DFT results

Compound & Symmetry & Case & Functional & Remark & Result \\
\hline
PtAu2 & I4/mmm & neutral Pt-on-Au antisite, 27-atom cell & r2SCAN & - & DOS within ~0.4 eV of E_F 0.478 states/eV per atom \\
NbTaPtTe6 & Cm & - & BEEF-vdW & - & mean atomic volume 29.0 Å³ per atom \\
WCo & R-3m & (11-20) surface, 4.0 Å film & PBEsol & - & DOS within ~0.2 eV of E_F 1.257 states/eV per atom; spin polarisation near the Fermi level -29.05 %; maximum local spin moment 0.907 Bohr magnetons \\
CoCu3Al4 & P4/mmm & (110) surface, 6.2 Å film & PBEsol & - & DOS within ~0.2 eV of E_F 0.362 states/eV per atom; maximum local spin moment 0.000 Bohr magnetons \\
Hf3BSe3 & P21/m & neutral B antisite on the Se site (BSe) (5-fold site), 28-atom host supercell & r2SCAN & doubtful: the average over energy may be far from the value at the Fermi level itself, and can even change the other way & DOS within ~0.4 eV of E_F 0.234 states/eV per atom \\
Ti2PdNi2 & P4/mbm & (100) surface, 10.1 Å film & TM & - & DOS within ~0.2 eV of E_F 0.792 states/eV per atom \\
Cu2Al2STe3 & C2 & - & PBEsol & doubtful & static dielectric constant ε_0 11.4 \\
Mg3Pd4Al2 & P-3m1 & (10-10) surface, 11.3 Å film & rev-vdW-DF2 & - & DOS within ~0.2 eV of E_F 0.376 states/eV per atom \\
ZnN6 & C2 & - & PBEsol+D3(BJ) & - & theoretical band-gap energy 3.47 eV \\
AlSc3Se4Te2 & C2 & - & HSE06 & - & polycrystalline shear wave velocity 2.461 km/s; Debye characteristic temperature from elastic data 273.6 K \\
ordered PbS0.25Te0.75 & C2/m & (100) surface plane, film 21.8 angstroms in thickness & rSCAN & - & theoretical lowest direct band-gap energy E_dir 1.090 eV \\
AgBi2O3F & P21/m & Pb substituting for Ag, 1 in 4 & r2SCAN & - & energy of substitution 0.12 eV \\
Ru2Cr & C2/m & (100) surface plane, film 9.3 angstroms in thickness & r2SCAN & - & DOS within ~0.2 eV of E_F 1.089 states/eV per atom \\
Ir2RuW3 & P4/mmm & - & PBEsol & - & mean atomic volume 14.7 Å³ per atom \\
SrC2 & C2/m & - & HSE12s & - & theoretical band-gap energy 3.78 eV \\
RhIrTa & P63/mmc & neutral vacancy on the Ir sublattice (VIr), 36-atom host supercell & r²SCAN+SOC & - & DOS within ~0.4 eV of E_F 0.544 states/eV per atom \\
AlB2-type TiB2 & P6/mmm & Ti-site Ca (CaTi), 1-in-8 replacement & LDA & doubtful: it includes the strain energy of another functional's geometry & energy of substitution 4.16 eV \\
NbS & P3m1 & Nb-site Si (SiNb), 1-in-18 replacement & r²SCAN+SOC & doubtful: it includes the strain energy of another functional's geometry & energy of substitution 3.18 eV \\
MoNb & P4/nmm & (100) surface plane, film 6.8 angstroms in thickness & vdW-DF3-opt2 & doubtful: it includes the strain energy of another functional's geometry & surface energy per unit area 2.94 J/m^2 \\
Ti3Bi & Pm-3n & Mg substituting for Bi, 1 in 8 & r2SCAN & - & unit cell dimension a 5.287 Å; average nearest-neighbor distance at the 12-coordinate dopant site 2.933 Å; volume change per atom -0.232 % \\
Ni5Pt6Mo & - & film, in (001) orientation,, t_film ≈ 11 Å, surface ∥ parent {110}_tet & PBEsol & - & electron work function 5.27 eV \\
AuNi4Sc & F-43m & - & MACE-MPA-0 (machine-learned potential) & - & aggregate compressional wave velocity V_P 5.096 km/s; polycrystalline shear wave velocity 2.727 km/s; Debye characteristic temperature from elastic data 382.5 K \\
ZnCu2Zr & Fm-3m & (110) surface plane, film 4.3 angstroms in thickness & HSE06 & doubtful & DOS within ~0.2 eV of E_F 0.390 states/eV per atom \\
CdTl3Sb & P21/m & - & PBEsol & - & formation energy from the elements 0.05 eV per atom \\